Computed values

| compound | space group | case | functional | remark | enthalpy of formation [eV/atom] |
|---|---|---|---|---|---|
| Ta4MoWCo2 | P4/nmm, tetragonal | 2 + 2 superlattice | GGA-PBE | - | -0.11 |
| WAs | P63mc | - | GGA-PBE | - | 0.45 |
| CuNi2Ge2 | Pmma | - | SevenNet-l3i5 (machine-learned potential) | - | -0.24 |
| WVSe2Te2 | P3m1, trigonal | - | LDA | - | -0.41 |
| ZnPb4 | Ccce | - | RPBE | doubtful: it includes the strain energy of another functional's geometry | 0.11 |
| A15 InNb3 | - | - | GGA-PBEsol | - | -0.02 |
| WSe2 | - | sheet | LDA | - | -0.57 |
| CoNiGeSi | Pm, monoclinic | - | PET-OMat-S (machine-learned potential) | - | -0.38 |
| HfTiCN | P3m1, trigonal | 3 + 3 superlattice | RPBE | doubtful: it includes the strain energy of another functional's geometry | -1.00 |
| TiVCN | P4/mmm, tetragonal | - | GGA-PBEsol | - | -1.14 |
| SnGeSe2 | Cm | - | PET-MAD-S 1.6 (machine-learned potential) | - | -0.28 |
| VMoN2 | P-3m1, trigonal | - | MACE-MPA-0 (machine-learned potential) | - | -0.68 |
| Al3Ga3P4As2 | Cm, monoclinic | 2 + 2 superlattice | MACE-MPA-0 (machine-learned potential) | - | -0.49 |
| marcasite-type OsAs2 | - | - | GGA-PBEsol | - | -0.25 |
| MgCdZn2Te4 | P3m1, trigonal | 2 + 2 superlattice | PBE+D3(BJ) | doubtful: it includes the strain energy of another functional's geometry | -0.45 |
| Bi2ScAlO6 | R3m, rhombohedral | 2 + 2 superlattice | GGA-PBEsol | - | -2.29 |
| SnGeTeSe | Cm, monoclinic | 4 + 4 superlattice | PET-MAD-S 1.6 (machine-learned potential) | - | -0.21 |
| Lu2Au2SnGe | P3m1 | 2 + 2 superlattice | optB88-vdW | - | -0.69 |
| MnFe2Co | P-6m2 | - | PET-OMat-S (machine-learned potential) | - | 0.04 |
| SnGeO4 | P-421m, tetragonal | - | r²SCAN | - | -1.84 |
| CuPt-ordered In2AsSb | - | - | r²SCAN | - | -0.29 |
| HfSeTe | - | sheet | MACE-MPA-0 (machine-learned potential) | doubtful: it includes the strain energy of another functional's geometry | -1.10 |
| ZrTiBr2 | - | sheet | MACE-MPA-0 (machine-learned potential) | doubtful: it includes the strain energy of another functional's geometry | -0.92 |
| Al3PSb2 | Imm2, orthorhombic | - | LDA | doubtful: it includes the strain energy of another functional's geometry | -0.31 |
| In4AsPSb2 | P-42m, tetragonal | 1 + 1 superlattice | SCAN | doubtful: it includes the strain energy of another functional's geometry | -0.23 |
| Pd2CoNiSi4 | P21/m, monoclinic | 2 + 2 superlattice | optB88-vdW | - | -0.33 |
| CeCuZnP2 | P3m1, trigonal | - | LDA | doubtful: it includes the strain energy of another functional's geometry | -0.70 |
| CsSnBrICl | P4/mmm | 1 + 1 superlattice | PW91+SOC | doubtful: it includes the strain energy of another functional's geometry | -1.25 |
| Cd4Zn2Se3S3 | Pc | 2 + 2 superlattice | revPBE+D3(BJ) | doubtful: it includes the strain energy of another functional's geometry | -0.61 |
| SrNaInHg | P4/mmm, tetragonal | 2 + 2 superlattice | PET-OMat-S (machine-learned potential) | - | -0.32 |
| BaTaO3 | Pm-3m, cubic | - | r²SCAN | doubtful: it includes the strain energy of another functional's geometry | -3.13 |
| PbSiSn2 | R3m, rhombohedral | - | GGA-PBEsol | - | 0.23 |